{"compound": "polar orthorhombic (Pca21) Hf0.5Zr0.5O2 with Co on 6.25% of the cation sites and compensating vacancies on 3.12% of the O sites", "system": "stress-free, one quasi-random Hf15Zr15Co2O62 cell, single domain, axis 1 the long one and 3 along the polarization as counted from fluorite", "method": "HSE06", "remark": "not checked against measurements", "piezoelectric coefficient e33 [C/m2]": -0.75, "piezoelectric coefficient e31 [C/m2]": -1.06, "piezoelectric coefficient e32 [C/m2]": -1.13, "piezoelectric coefficient e15 [C/m2]": -0.04, "piezoelectric coefficient e24 [C/m2]": 0.55}
{"compound": "B-doped wurtzite GaN with B on 8.33% of cation sites", "system": "(0001) film, equibiaxial strain +2%, one SQS realization (Ga44B4N48), single polarization domain", "method": "PBEsol", "remark": "not checked against measurements", "elastic stiffness constant C11 [GPa]": 326, "elastic stiffness constant C12 [GPa]": 101, "elastic stiffness constant C13 [GPa]": 89, "elastic stiffness constant C33 [GPa]": 361, "elastic stiffness constant C44 [GPa]": 100}
{"compound": "WSi2", "space_group": "I4/mmm", "system": "C11b-type, sheared along [100] on the (013) plane, remaining stresses relaxed to zero", "method": "r2SCAN", "separation of the tungsten–silicon neighbours most extended by the load when sheared to 17.5% strain [Å]": 2.921, "separation of the tungsten–silicon neighbours most extended by the load when sheared to 19% strain [Å]": 2.974, "separation of the tungsten–silicon neighbours most extended by the load when sheared to 21% strain [Å]": 3.051, "separation of the tungsten–silicon neighbours most extended by the load when sheared to 24.5% strain [Å]": 3.251}
{"compound": "the reaction CF2C(O)CC(CF3)O* → CC(CF3)O* + CF2CO* on Rh(211)", "method": "RPBE//rev-vdW-DF2", "remark": "not checked against measurements", "reaction energy at infinite separation of the adsorbed species [eV]": -0.52}